Simulation summary

| Formula | Symmetry | System | Functional | Result | lab value |
|---|---|---|---|---|---|
| Ge5Te6 | R-3m | - | r2SCAN+rVV10 | density 6.31 g/cc; formation energy ΔEcp relative to the most competing phases 24 meV atom⁻¹; cohesive energy 3.25 eV atom⁻¹; electronic density of states at the Fermi level N(EF) 0.50 per eV per atom | - |
| PbF2 | Fm-3m | - | DFT-r2SCAN | density 7.84 g/cc; formation energy ΔEcp relative to the most competing phases -196 meV atom⁻¹; cohesive energy 4.08 eV atom⁻¹ | density = 7.76 g/cm³ (fluorite, single crystal, 298 K, X-ray density); PbF2 (phase not stated): cohesive energy = 3.51 eV per atom (heats of formation) |
| TiGa₂ | I4₁/amd | - | DFT-r2SCAN | density 6.74 g/cc; formation energy ΔEcp relative to the most competing phases -25 meV atom⁻¹; cohesive energy 3.94 eV atom⁻¹; electronic density of states at the Fermi level N(EF) 0.31 per eV per atom | - |
| Hf₄CoAg | F4̄3m | - | DFT-r2SCAN | density 12.68 g/cc; formation energy ΔEcp relative to the most competing phases 65 meV atom⁻¹; cohesive energy 5.63 eV atom⁻¹; electronic density of states at the Fermi level N(EF) 0.79 per eV per atom | - |
| Mn₄Co₃ | I4/mmm | - | DFT-r2SCAN | density 7.90 g/cc; formation energy ΔEcp relative to the most competing phases 51 meV atom⁻¹; cohesive energy 4.02 eV atom⁻¹; electronic density of states at the Fermi level N(EF) 0.50 per eV per atom | - |
| Nb₃Zn₃N | Fd3̄m | - | DFT-r2SCAN | density 8.28 g/cc; formation energy ΔEcp relative to the most competing phases -34 meV atom⁻¹; cohesive energy 4.68 eV atom⁻¹; electronic density of states at the Fermi level N(EF) 0.58 per eV per atom | - |
| rock-salt germanium monoselenide | Fm3̄m | - | DFT-r2SCAN | density 5.68 g/cc; formation energy ΔEcp relative to the most competing phases 99 meV atom⁻¹; cohesive energy 3.34 eV atom⁻¹ | GeSe (Pnma): cohesive energy = 642 kJ/mol (heats of formation); GeSe (orthorhombic, Pnma): density = 5.6 g/cm³ (298 K) |
| La₂MoO₅ | P4/m | - | r2SCAN+U | density 6.14 g/cc; formation energy ΔEcp relative to the most competing phases 51 meV atom⁻¹ | - |
| Cd₂OS | I4̄2d | - | r2SCAN+U | density 5.59 g/cc; formation energy ΔEcp relative to the most competing phases 72 meV atom⁻¹ | - |
| La₃SiSb | Pnma | - | r2SCAN+rVV10 | density 5.80 g/cc; formation energy ΔEcp relative to the most competing phases 45 meV atom⁻¹; cohesive energy 5.03 eV atom⁻¹; electronic density of states at the Fermi level N(EF) 0.66 per eV per atom | - |
| Sr4CaCl10 | I4/m | - | r2SCAN+rVV10 | density 3.02 g/cc; formation energy ΔEcp relative to the most competing phases 19 meV atom⁻¹; cohesive energy 4.43 eV atom⁻¹ | - |
| MnFeB2 | P21/m | - | DFT-r2SCAN | density 6.67 g/cc; formation energy ΔEcp relative to the most competing phases 23 meV atom⁻¹; cohesive energy 5.43 eV atom⁻¹; electronic density of states at the Fermi level N(EF) 0.41 per eV per atom | - |
| Ti₂Fe₄Al₃ | R3̄m | spin polarisation off | DFT-r2SCAN | density 5.60 g/cc; cohesive energy 4.38 eV atom⁻¹; electronic density of states at the Fermi level N(EF) 0.745 per eV per atom | - |
| Ga₂GeTe | I4̄2d | - | r2SCAN+rVV10 | density 5.39 g/cc; formation energy ΔEcp relative to the most competing phases -15 meV atom⁻¹; cohesive energy 3.38 eV atom⁻¹ | - |
| Sc₂In | P6₃/mmc | - | DFT-r2SCAN | density 4.92 g/cc; formation energy ΔEcp relative to the most competing phases -31 meV atom⁻¹; cohesive energy 3.96 eV atom⁻¹; electronic density of states at the Fermi level N(EF) 0.88 per eV per atom | - |
| Fe₂NiB | I4̄ | - | DFT-r2SCAN | density 7.79 g/cc; formation energy ΔEcp relative to the most competing phases 61 meV atom⁻¹; cohesive energy 5.20 eV atom⁻¹; electronic density of states at the Fermi level N(EF) 0.60 per eV per atom | - |
| Sr3Al2N4 | Pnna | - | DFT-r2SCAN | density 4.39 g/cc; formation energy ΔEcp relative to the most competing phases -31 meV atom⁻¹; cohesive energy 4.74 eV atom⁻¹ | Sr3Al2N4 (orthorhombic): density = 4.38 g/cm³ (single crystal, calculated from lattice parameters) |
| ZrNiP₂ | P4/nmm | - | DFT-r2SCAN | density 6.08 g/cc; formation energy ΔEcp relative to the most competing phases 25 meV atom⁻¹; cohesive energy 5.31 eV atom⁻¹; electronic density of states at the Fermi level N(EF) 0.25 per eV per atom | - |
| Hf₃SiO₈ | I4̄2m | - | DFT-r2SCAN | density 9.07 g/cc; formation energy ΔEcp relative to the most competing phases 58 meV atom⁻¹; cohesive energy 7.44 eV atom⁻¹ | - |
| Mg₂GaSbN₄ | Pmn2₁ | - | DFT-r2SCAN | density 4.79 g/cc; formation energy ΔEcp relative to the most competing phases 0 meV atom⁻¹; cohesive energy 4.06 eV atom⁻¹ | - |
| chalcopyrite magnesium silicon phosphide | - | - | DFT (LDA) | density 2.34 g/cc; formation energy ΔEcp relative to the most competing phases -37 meV atom⁻¹ | density = 2.3 g/cm³ (chalcopyrite, 298 K, X-ray) |
| PdSe₂I₆ | P1̄ | - | optB86b-vdW | density 5.35 g/cc; formation energy ΔEcp relative to the most competing phases 44 meV atom⁻¹ | - |
| Ti₃Te₄ | P6₃/m | - | DFT-r2SCAN | density 5.66 g/cc; formation energy ΔEcp relative to the most competing phases -23 meV atom⁻¹; cohesive energy 4.17 eV atom⁻¹; electronic density of states at the Fermi level N(EF) 0.45 per eV per atom | - |
| palladium(II) selenide | P4₂/m | - | DFT-r2SCAN | density 7.68 g/cc; formation energy ΔEcp relative to the most competing phases -22 meV atom⁻¹; cohesive energy 3.70 eV atom⁻¹; electronic density of states at the Fermi level N(EF) 0.05 per eV per atom | density = 7.8 g/cm³ |
| Mn₂GaGe | P4/mmm | - | DFT-r2SCAN | density 7.07 g/cc; formation energy ΔEcp relative to the most competing phases 73 meV atom⁻¹; cohesive energy 3.42 eV atom⁻¹; electronic density of states at the Fermi level N(EF) 0.53 per eV per atom | - |
| Li₄Ca(BO₃)₂ | Pnnm | - | DFT-r2SCAN | density 2.40 g/cc; formation energy ΔEcp relative to the most competing phases -5 meV atom⁻¹; cohesive energy 5.54 eV atom⁻¹ | - |
| Li₂Cr₄Si₄O₁₃ | P1̄ | - | r2SCAN+U | density 3.44 g/cc; formation energy ΔEcp relative to the most competing phases 81 meV atom⁻¹ | - |
| AgMg₂AlTe₄ | I4̄2m | - | r2SCAN+rVV10 | density 4.53 g/cc; formation energy ΔEcp relative to the most competing phases 6 meV atom⁻¹; cohesive energy 3.28 eV atom⁻¹ | - |
| Ga2SiTe | I-42d | - | DFT-r2SCAN | density 4.75 g/cc; formation energy ΔEcp relative to the most competing phases 25 meV atom⁻¹; cohesive energy 3.35 eV atom⁻¹ | - |
| CaNi₂Al | Pmma | - | r2SCAN+rVV10 | density 4.63 g/cc; formation energy ΔEcp relative to the most competing phases 108 meV atom⁻¹; cohesive energy 4.22 eV atom⁻¹; electronic density of states at the Fermi level N(EF) 0.67 per eV per atom | - |
| BaFe2O4 | Cmc21 | - | DFT-r2SCAN | density 4.83 g/cc; formation energy ΔEcp relative to the most competing phases -45 meV atom⁻¹; cohesive energy 5.43 eV atom⁻¹ | density = 4.806 g/cm³ (orthorhombic, X-ray density, XRD Rietveld refinement) |
| V2PtC | P63/mmc | - | DFT-r2SCAN | density 10.96 g/cc; formation energy ΔEcp relative to the most competing phases 21 meV atom⁻¹; cohesive energy 6.30 eV atom⁻¹; electronic density of states at the Fermi level N(EF) 0.56 per eV per atom | - |